Au₂IrSn₄ in C2/m
functional: r2SCAN
ε2^inter(0.5 eV): 71
ε2^inter(0.75 eV): 58
ε2^inter(1 eV): 34
ε2^inter(1.25 eV): 29
ε2^inter(1.5 eV): 27
ε2^inter(2 eV): 22

N₅TiZr₄ in I4/m
functional: r2SCAN
average Bader charge of Zr: 2.01 e
average Bader charge of Ti: 1.73 e
average Bader charge of N: -1.96 e

Rb2PrNpO6 in Fm-3m
functional: r2SCAN
electron DOS mass mde: 48 m₀
CB effective density of states at 300 K: 8.4e+21 per cm³
E_CB2 − E_CB1: 0.79 eV
hole effective mass mh*: 2.3 m₀
m*_DOS,h: 26 m₀
NV (300 K): 3.4e+21 per cm³

AgHfNTi₂ in P4/mmm
functional: r2SCAN
intraband plasma frequency: 2.64 eV
Fermi velocity vF (rms): 3.19 ×10⁵ m/s
resistivity–mean free path product (ρλ): 24.7 ×10⁻¹⁶ Ω m²
minimum plasma energy ħω_p: 2.16 eV
largest principal plasma frequency: 2.85 eV
resistivity scaling figure of merit ρλ for the best axis: 20.8 ×10⁻¹⁶ Ω m²